Computed values

ωB97M-V/SMD//B3LYP-D4 gives the first reaction intermediate formed when the HF2⁻ ion cleaves the Mo-O bond of MoO2(OH)-OMoO2OH (a model cluster for MoO3) in aqueous solution (3 further explicit waters, etchant at 1 mol/L, a path on which the metal first binds the new group; at this point: with the bond whole and a new group other than water on the metal) a Mo-O Wiberg bond order (bond to the leaving group) of 0.76, an intrinsic atomic orbital charge on the central Mo of 1.96 e, an intrinsic atomic orbital charge on the leaving O of -0.83 e and a Mo-F Wiberg bond order (new bond) of 0.54.
ωB97M-V/SMD//B3LYP-D4 predicts that the second transition state in the aqueous cleavage of the Mo-O bond of MoO2(OH)-OMoO2OH (a cluster model of MoO3) by HF2⁻ with NH4⁺ (3 further explicit waters, etchant at 1 mol/L, its parts already together, a path on which the metal first binds the new group; at this point: Mo-O breaks and 2 H transfers) has a Mo-O Wiberg bond order (bond to the leaving group) of 0.08, an intrinsic atomic orbital charge on the central Mo of 1.92 e and an intrinsic atomic orbital charge on the leaving O of -0.79 e.
ωB97M-V/SMD//B3LYP-D4 predicts that the first intermediate in the aqueous cleavage of the Mo-O bond of MoO2(OH)-OMoO2OH (a cluster model of MoO3) by HF with H3O⁺ (3 further explicit waters, etchant at 1 mol/L, its parts already together, a path on which the metal first binds the new group; at this point: with the bond whole and a new group other than water on the metal) has a Mo-O Wiberg bond order (bond to the leaving group) of 0.70, an intrinsic atomic orbital charge on the central Mo of 1.98 e, an intrinsic atomic orbital charge on the leaving O of -0.79 e and a Mo-F Wiberg bond order (new bond) of 0.52.
ωB97M-V/SMD//B3LYP-D4 predicts that the intermediate (INT) along the aqueous-phase pathway for Mo–O bond breaking by the H2PO4⁻ anion in the MoO2(OH)-OMoO2OH cluster model of MoO3 (3 further explicit waters, etchant at 1 mol/L, a path on which the metal first binds the new group; at this point: with the bond whole and a new group other than water on the metal) has a Mo-O Wiberg bond order (bond to the leaving group) of 0.77, an intrinsic atomic orbital charge on the central Mo of 1.92 e and an intrinsic atomic orbital charge on the leaving O of -0.81 e.
ωB97M-V/SMD//B3LYP-D4 predicts that the first intermediate in the aqueous cleavage of the Mo-O bond of MoO2(OH)-OMoO2OH (a cluster model of MoO3) by two HF (3 further explicit waters, etchant at 1 mol/L, its parts already together, a path on which the metal first binds the new group; at this point: with the bond whole and a new group other than water on the metal) has a Mo-O Wiberg bond order (bond to the leaving group) of 0.67, an intrinsic atomic orbital charge on the central Mo of 1.99 e, an intrinsic atomic orbital charge on the leaving O of -0.80 e and a Mo-F Wiberg bond order (new bond) of 0.57.
ωB97M-V/SMD//B3LYP-D4 gives the first TS in the Mo-O bond-breaking reaction of HF2⁻(aq) with the MoO3 model cluster MoO2(OH)-OMoO2OH (3 further explicit waters, etchant at 1 mol/L, a path on which the metal first binds the new group; at this point: Mo-F forms and H transfer) a Mo-O Wiberg bond order (bond to the leaving group) of 0.76, an intrinsic atomic orbital charge on the central Mo of 1.93 e, an intrinsic atomic orbital charge on the leaving O of -0.82 e and a Mo-F Wiberg bond order (forming bond) of 0.13.
ωB97M-V/SMD//B3LYP-D4 gives the reaction intermediate for cleavage of the Mo–O bond in MoO2(OH)-OMoO2OH (MoO3 cluster model) by NH3 in aqueous solution (3 further explicit waters, etchant at 1 mol/L, a path on which the metal first binds the new group; at this point: with the bond whole and a new group other than water on the metal) a Mo-O Wiberg bond order (bond to the leaving group) of 0.68, an intrinsic atomic orbital charge on the central Mo of 1.91 e, an intrinsic atomic orbital charge on the leaving O of -0.85 e and a Mo-N Wiberg bond order (new bond) of 0.36.
ωB97M-V/SMD//B3LYP-D4 predicts that the second transition state in the aqueous cleavage of the Mo-O bond of MoO2(OH)-OMoO2OH (a cluster model of MoO3) by two HF (3 further explicit waters, etchant at 1 mol/L, its parts already together, a path on which the metal first binds the new group; at this point: Mo-F forms and H transfer) has a Mo-O Wiberg bond order (bond to the leaving group) of 0.66, an intrinsic atomic orbital charge on the central Mo of 1.95 e and an intrinsic atomic orbital charge on the leaving O of -0.79 e.